DFT results

| Compound | Symmetry | Case | Functional | Remark | Result | experimental value |
|---|---|---|---|---|---|---|
| LaAuSn | No. 186 | -1% isotropic strain within the (0001) plane | DFT (PBEsol) | - | lowest zone-centre optic mode frequency (negative when imaginary) 55.87 1/cm | - |
| Li2CdSn | No. 216 | - | r2SCAN meta-GGA | - | lowest zone-centre optic mode frequency (negative when imaginary) 126.5 1/cm | - |
| ScZr4Cu | P4/mmm | - | r2SCAN+SOC | - | electronic DOS in a window of about ±0.2 eV centered on the Fermi energy 1.176 states/eV per atom | - |
| LuNi2Si2 | No. 139 | - | BLYP | doubtful: it includes the strain energy of another functional's geometry | ΔE_f -0.63 eV atom⁻¹ | - |
| Ag2SnSeTe2 | No. 36 | - | r2SCAN meta-GGA | - | length of lattice vector a 13.54 angstrom; unit cell dimension b 7.692 angstrom; cell length c 7.286 angstrom; volumetric mass density 5.850 g/cm^3; average nearest-neighbor distance 2.686 angstrom | - |
| ScAgSSe | No. 8 | -2% isotropic strain within the (010) plane | DFT (PBEsol) | - | average volume per atom 19.4 Å^3/atom | - |
| Zn3In | No. 139 | - | MACE-MPA-0 (machine-learned potential) | without LO-TO splitting | highest optical phonon frequency at Γ 139 1/cm | - |
| NbTi2C2 | No. 166 | - | r2SCAN meta-GGA | - | ρ_0λ along c 10.99 10⁻¹⁶ Ω m² | - |
| TiSn2Se6 | No. 12 | using the ZrSn2Se6 cell parameters | rVV10 | - | electronic DOS in a window of about ±0.2 eV centered on the Fermi energy 0.355 states/eV per atom | - |
| Mg3Sc2Au2Zn | No. 115 | - | r2SCAN meta-GGA | - | length of lattice vector a 4.704 angstrom; cell length c 6.707 angstrom; volumetric mass density 6.960 g/cm^3; average nearest-neighbor distance 2.863 angstrom | - |
| La2Y2O4TeSe | Amm2 | - | r2SCAN meta-GGA | - | theoretical smallest valence-to-conduction band gap at the same k-point 2.635 eV | - |
| YHfNO2 | No. 24 | - | DFT (PBEsol) | - | bulk modulus B 195 GPa | - |
| CaZr2Ni2 | No. 139 | - | HSE06 hybrid DFT | - | theoretical band gap 0.00 eV | - |
| TlLaSTe | R3m | - | DFT (PBEsol) | - | average volume per atom 31.9 Å^3/atom | - |
| In2Te | C2/m | -1.5% biaxial strain in the (001) plane | r2SCAN meta-GGA | - | lowest zone-centre optic mode frequency (negative when imaginary) 22.51 1/cm | - |
| MgMnP | P4/nmm | - | PBEsol+SOC | - | magnetic moment per atom 0.71 μB per atom | - |
| PdCuAsS | No. 129 | - | r2SCAN meta-GGA | without LO-TO splitting | highest optical phonon frequency at Γ 341 1/cm | - |
| Mo2PdIr5 | Amm2 | - | HSE06 hybrid DFT | - | average volume per atom 14.2 Å^3/atom | - |
| YHOSe | No. 11 | -1.5% isotropic strain within the (001) plane | WC | - | average volume per atom 16.0 Å^3/atom | - |
| BaScGaTe4 | No. 111 | - | MACE-MPA-0 (machine-learned potential) | - | elastic stiffness c44 11.94 GPa; ν (Hill average) 0.254; aggregate compressional wave velocity V_P 2.722 km/s; S-wave velocity of the polycrystalline material 1.564 km/s; θ_D from elastic constants 153.7 K | - |
| CoPdPt2N | No. 123 | using the CoPdNi2N cell parameters | r2SCAN meta-GGA | without LO-TO splitting | highest optical phonon frequency at Γ 709 1/cm | - |
| ScSi | Pnma | on the lattice of TiSi | r2SCAN-L | - | electronic DOS in a window of about ±0.2 eV centered on the Fermi energy 0.521 states/eV per atom | - |
| RbCsMgCl4 | No. 107 | - | DD-r2SCANH | - | theoretical band gap 8.39 eV | - |
| rutile SnO2 | No. 136 | under +4.5% shear between [001] and [110] | HSEsol | - | theoretical smallest valence-to-conduction band gap at the same k-point 2.655 eV | unstrained SnO2 (P42/mnm): band gap = 3.6 eV (bulk) |